| compound | symmetry | case | functional | magnetization integrated within the sphere around each topmost Ni atom [μ_B] |
|---|---|---|---|---|
| NiGeO3 | R-3 | (01-12) face, outermost layer O, subsurface O and NiGe | r2SCAN+U | 1.66 |